Simulation summary

rev-vdW-DF2 predicts that AlCl2I* → AlCl2* + I* on the Al-terminated NiAl(100) surface (remark: this method puts whole depositions too far uphill) has a reaction energy with each species adsorbed separately of -0.13 eV.
HSE06-D3(BJ)//r²SCAN+rVV10 predicts that the reaction N-H* + AlH3(NEtMe2) → N-AlH2(NEtMe2)* + H2 (first ligand exchange) on NH$_{2}$/NH-terminated β-Si$_{3}$N$_{4}$(0001) (6.0 and 6.0 nm⁻², respectively) (computational cell spanning 1.50 nm^2) has an E$_{LUMO}$ of the reacted slab vs. vacuum (any gas-phase product removed) of -0.55 eV.
r²SCAN+rVV10 with HSE06 band edges predicts that a selenium dopant on a tellurium site (Se$_\text{Te}$) in BiSbTe$_{3}$ (space group P2/m, no. 10) (site 1e of an ordered alloy, neighbours 2×Sb and 4×Bi, ⟨d⟩ = 3.23 Å, all Δμ = 0 (elemental references)) (remark: an unsure finite-size correction; not checked against measurements) has a defect formation enthalpy with the Fermi energy at midgap of -0.25 eV and a most stable charge state with the Fermi level at midgap of 0.00 e.
r²SCAN+rVV10 gives tetragonal (P42/nmc) ZrO2 with Sc on 12.5% of the cation sites and W on 6.25% of the cation sites (stress-free, one quasi-random Zr26Sc4W2O64 cell) a CN_eff(O) of 3.2 and a mean interatomic distance from O to its bonded neighbors of 2.115 Å.
TASK on r²SCAN geometries gives InAlP$_{2}$:O (space group P-4m2) with O substituting 6.25% of P, [O_P] = 1.4×10²¹ cm⁻³ (ordered alloy phase, periodic dopants in the neutral charge state, undoped r2SCAN lattice vectors, spin-orbit effects omitted) (remark: not checked against measurements) an energy change from undoped to doped crystal for the lowest majority-spin sublevel of the conduction band minimum of 0.107 eV, a majority-spin spectral weight of the lowest CBM sublevel of 48 %, a doping-induced shift of the second-lowest sublevel of the split conduction band edge (majority spin) of 0.182 eV, a majority-spin spectral weight of the second-lowest level of the split bottom of the conduction band of 24 %, a majority-spin doping-induced shift of the third-lowest split conduction band edge level of 0.391 eV and a spectral weight of the third-lowest CBM-derived level (majority spin) of 10 %.
RPBE on rescaled r²SCAN geometries predicts that interstitial O paired with Mn substituting for Cu in Cu (space group Fm$\bar{3}$m, no. 225) (separated by 4.07 Å, 1 host atom adjacent to both, 6 Cu around O, 108-site supercell) (remark: not checked against measurements) has an E$_{b}$ (positive if bound) of 0.028 eV.
HSE06 predicts that O interstitial near the interfaces of ZrO$_{2}$ on SiO$_{2}$ on Si(001) (0.2 Å into the amorphous SiO2 from interface 3, the second interface of SiO2 with ZrO2, bonded to 1 O + 2 Zr at charge 0, bonded to 2 Zr at charge -2) (remark: one site in one model; one charge is only metastable; the defect moves or rebonds away from this site; not converged with the cell's size; its depth differs with its charge; this method missed its lab check) has an ε(0/-1) − E$_{VBM}$, Si of -0.26 eV, a (0/-1) charge transition level below the CBM of Si of 1.38 eV, a thermodynamic transition level ε(0/-1) relative to the valence band maximum of amorphous ZrO$_{2}$ of 3.04 eV, an E$_{C}$ − E$_{t}$ (0/-1, a-ZrO$_{2}$) of 2.02 eV, a thermodynamic transition level ε(0/-1) relative to the valence band maximum of amorphous SiO$_{2}$ of 3.59 eV and an E$_{C}$ − E$_{t}$ (0/-1, a-SiO$_{2}$) of 3.88 eV.
r²SCAN molecular dynamics predicts that one impact of a neutral 5 eV F atom on initially clean Si(100)-p(2×2) buckled-dimer surface with F at a coverage of 13.5 × 10¹⁴ cm⁻² (perpendicular incidence, aimed 0.1 Å off the highest Si atom, path 1.30 Å from F (0.8 Å above the top) and 1.50 Å from F (0.6 Å above the top), substrate at 0 K, depths from the host's highest atom, positive downward, negative above) (remark: the total energy wasn't well conserved; one trajectory, not a mean) has an E$_{kin}$ of the slab at 58.6 fs of 2.26 eV, an E$_{kin}$ of the slab at 84.7 fs of 3.22 eV, an E$_{kin}$ of the slab at 108.1 fs of 4.18 eV, an E$_{kin}$ of the slab at 142 fs of 2.46 eV, an E$_{kin}$ of the slab at 198.2 fs of 4.00 eV and an E$_{kin}$ of the slab at 223.9 fs of 3.52 eV.